Calculated properties

the Lu₂NiAl(111) surface [Fm3̄m] was studied in r2SCAN, where its surface energy equals 1.36 J/m².
Within r2SCAN+rVV10, the Ag₂Ga₂Te₃S(111̄) surface [C2] is found to have a surface energy of 0.43 J/m².
lanthanum oxybromide [P4/nmm] was studied in r2SCAN, where its formation energy equals -3.29 eV per atom.
Pa₄SeS [P4/nmm] was studied in r2SCAN+D4, where its density equals 12.16 g/cm³, its energy above competing phases equals 210 meV/atom and its states at Fermi level equals 1.78 per eV per atom.
ScP₅O₁₄ [Pnma] was studied in r2SCAN, where its bulk modulus equals 64 GPa.
the Li₆Mg₅Ni₁₄Cu₄Bi₁₆(0001) surface [R3̄m] was studied in r2SCAN (remark: on (0001), next to Bi, Cu and Ni), where its energy of H2's fragments side by side in r2SCAN equals 0.35 eV.
Within r2SCAN+rVV10, Ag₂TiS₃ [P3] is found to have a bulk modulus of 79 GPa.
Within HSE06, MgIn₂SeS₃ [C2/m] is found to have a calculated band gap of 1.63 eV.
Ge₂MoN₄ [P6̄m2] was studied in r2SCAN, where its bulk modulus equals 92 GPa.
BeGeAs2 [I-42d] was studied in r2SCAN, where its density equals 4.86 g/cm³, its energy above competing phases equals -66 meV/atom and its cohesive energy equals 3.60 eV/atom.
VCu₇P₄ [P4̄3m] was studied in r2SCAN, where its formation energy equals -0.24 eV per atom.
Within r2SCAN, a neutral Dy vacancy in Dy3ThRu3 [R3m] (Dy-rich) is found to have a formation energy of 3.30 eV.